Formula & Space group & System & Functional & Remark & Result & lab value \\
\hline
aqueous cleavage of the Si-H bond of Si(NH2)3-H (a cluster model of hydrogen-rich nitride or polysilazane) by water & - & associative pathway in pure water, 3 extra explicit H2O & ωB97M-V/SMD//B3LYP-D4 & this method missed its lab check & electronic energy of the reactant complex relative to the separated reactants -35.7 kJ/mol; electronic energy of the first transition state relative to the separated reactants (Si-O forms and H transfer) 26.5 kJ/mol; electronic energy of the first intermediate relative to the separated reactants (adduct) -76.5 kJ/mol; electronic energy of the second transition state relative to the separated reactants (Si-O forms and 2 H transfers) -7.2 kJ/mol; electronic energy of the second intermediate relative to the separated reactants (adduct) -89.3 kJ/mol; electronic energy of the third transition state relative to the separated reactants (Si-H breaks) -6.8 kJ/mol & - \\
the gas-phase reaction La(vinyl)3 → LaH(vinyl)2 + C2H2 & - & - & PBE0-D3(BJ) & - & magnitude of the transition state's imaginary frequency 335 cm-1; C-H distance in the transition state (breaking bond) 2.187 Å; La-C distance in the transition state (breaking bond) 2.793 Å; La-H distance in the transition state (forming bond) 2.148 Å & - \\
layered hexagonal AlN co-doped with 8.33 cat% Zn and 8.33 cat% Hf, held flat & - & zero pressure, one Al$_{40}$Zn$_4$Hf$_4$N$_{48}$ SQS & r2SCAN meta-GGA & the same calculation in HSE06 missed its lab check & calculated band gap (counting any defect levels) 2.82 eV & - \\
α-cristobalite SiO2(101) with 4.9 single silanols per nm² & - & surface Si atom (bonded to 3 O, and to O of the adsorbate; 1.9 Å below the adsorbate-free surface's top heavy atom) beside reacted MeCHO (turned into C2H5O2 (with OH from the slab, on Si)), coverage 0.61 per nm² & r2SCAN ΔSCF on r2SCAN+rVV10 geometries & its lab check passed, but had no case like this; other products may be lower & core-level Si 2p3/2 binding energy (from the vacuum level of the adsorbate-free surface, calibrated to one measured line) 108.48 eV; core-level Si 2p3/2 binding-energy shift (relative to the substrate's own line) -0.17 eV; initial-state part of the Si 2p3/2 shift (relative to the substrate's own line) -0.12 eV; final-state (screening) part of the Si 2p3/2 shift (relative to the substrate's own line) -0.05 eV & - \\
amorphous multicomponent oxide with In, Ga and Zn cations in a mole ratio of 1:3:2 & - & Ga atom (neighbours O at 1.83, 1.84, 1.85 and 1.89 Å; nearest metal Ga at 3.12 Å; 6.7 Å from the defect) at an O vacancy holding one H (charge 0; as H on metal; the missing O was bonded to 1 In, 1 Ga and 2 Zn; nearest metals Ga at 1.6 Å, Zn at 1.9 Å, In at 2.6 Å, Zn at 2.6 Å and Zn at 3.6 Å) & LAK on r2SCAN geometries & a learned potential made the glass; it may ionize in a larger cell; this form is never the stable one in HSE06 & net s spin on the atom (in its PAW sphere) 0.003 electrons; net p spin on the atom (in its PAW sphere) 0.002 electrons; net d spin on the atom (in its PAW sphere) 0.000 electrons & - \\
hafnium dioxide & Pca2$_1$, orthorhombic & substitutional Ti impurity at the Hf site (Ti$_{Hf}$), ground-state structure at each charge state q & HSE06 hybrid DFT & the supercell may bias an open shell's anisotropy; not checked against measurements & lowest principal value of the elastic dipole (positive if it expands the crystal) (charge -2, Fermi level at the valence band top) 0.9 eV; middle principal value of the elastic dipole (positive if it expands the crystal) (charge -2, Fermi level at the valence band top) 7.6 eV; highest principal value of the elastic dipole (positive if it expands the crystal) (charge -2, Fermi level at the valence band top) 9.3 eV & - \\
a C vacancy near the interface of SiO2 on 4H-SiC(1-100) & - & 5.6 Å into the 4H-SiC from interface 1, at a site bonded to 4 Si & HSE06 hybrid DFT & one site in one model; this method missed its lab check & isotropic Si-29 hyperfine coupling of the atom with the most spin (charge state -1) -342.3 MHz & - \\
a-InGaZnO$_4$ model prepared by cooling at 270 K/ps & - & O atom (bonded to 2 Ga and 1 Zn; 2.85 Å from the defect) at interstitial H (charge +1; as a hydroxyl; nearest metals Ga at 2.4 Å, Zn at 2.6 Å, Ga at 2.6 Å, In at 2.7 Å and In at 2.7 Å) & HSE06 on r2SCAN geometries & such values missed their lab check; a learned potential made the glass & quadrupole coupling C_Q of ¹⁷O 4.67 MHz & - \\
Si–H bond-breaking reaction of Si(GeH$_3$)$_2$F–H, a cluster model for SiGe, with OH⁻(aq) & - & extra explicit waters: 3, etchant: 1 M, mechanism: associative & r2SCAN-D4/SMD//B3LYP-D4 & this method missed its lab check; the change with temperature is unreliable & log10 of the Eyring rate per bond in s⁻¹ (80 °C, 1 mol/L of etchant) 5.9 & - \\
orthorhombic HfO$_2$(100)/amorphous Al$_2$O$_3$ stack & - & model's 2 O atoms bonded to two Al in the amorphous Al2O3 in a stack & PBEsol on HSE06 geometries & atoms' shifts narrowly missed their lab check; one small model of the interface; the band offset between the layers probably has the wrong sign & mean initial-state O 1s binding-energy shift (relative to the mean line inside the orthorhombic HfO2) -1.29 eV; lowest initial-state O 1s binding-energy shift (relative to the mean line inside the orthorhombic HfO2) -1.38 eV; highest initial-state O 1s binding-energy shift (relative to the mean line inside the orthorhombic HfO2) -1.21 eV & - \\
gaseous SiH3(NEtMe)⁺ & - & doublet, cation of: (ethylmethylamino)silane & ωB97X-D3(BJ) & - & Hirshfeld charge on the Si atom 0.47 e; Hirshfeld charge on each lone H on the central Si -0.03 e; Hirshfeld charge on the ethylmethylamido ligand 0.62 e; Hirshfeld spin population on the Si atom 0.04; Hirshfeld spin population on each lone H on the central Si 0; Hirshfeld spin population on the ethylmethylamido ligand 0.92 & - \\
Σ3 (44$\bar{5}$)/($\bar{2}$$\bar{2}$7)[1$\bar{1}$0] ATGB in CsCl-type IrAl & - & - & r2SCAN meta-GGA & - & radius of the largest interstitial hole, to the nearest nucleus 2.42 Å & - \\
the aqueous cleavage of the Ge-O bond of GeF3-OSiH3 (a cluster model of SiGe's oxide) by HF & - & 3 further explicit waters, etchant at 1 mol/L, a second alternative to the lowest path found, associative path & r2SCAN-D4/SMD//B3LYP-D4 & this method missed its lab check; rough, as a constrained structure stands in for a saddle & Gibbs energy barrier at 25 °C (largest rise from the reactants or any minimum reached first) 42.1 kJ/mol & - \\
Sb substituting for Si at the metastable form of the coincidence interface of Si-terminated NiSi2(111) with O-terminated α-quartz SiO2(0001) & - & one solute per 0.88 nm² of interface, lattice-matched at 7:4 surface cells with a 19.1° twist, mismatch strain of 2.4% and 2.4% taken up by SiO$_2$ & r2SCAN meta-GGA & not checked against measurements; an idealized interface, with no sites tried inside the SiO2; the partner has distorted; the clean interface may be only metastable; the fracture surfaces are metastable; the conductor would break within itself first; the bare oxygen-rich face may have a lower form & free-surface segregation energy from a substitutional site in bulk NiSi2 (negative if bound) (solute on the NiSi2 fracture surface) -3.19 eV & - \\
molybdenum(301) slab & Im$\bar{3}$m, cubic & non-reconstructed, misoriented from the (100) plane & r2SCAN+rVV10 on rescaled PBEsol geometries & not checked against measurements & work function 3.97 eV & Mo (bcc, Im-3m): work function 4.24 eV \\
Σ17 (223)[1-10] symmetric tilt grain boundary in fluorite CoSi2 & - & - & r2SCAN + Landauer transport & this method missed its lab check on pure metals' clean boundaries; may include another fault beside the boundary; a lower structure may exist; may depend on the cell's size; the boundary is a wide layer & specific resistance 2.70 fΩ m²; mean electron reflection probability 68.9 %; Landauer conductance per area 0.2548 ×10¹⁵ S/m² & - \\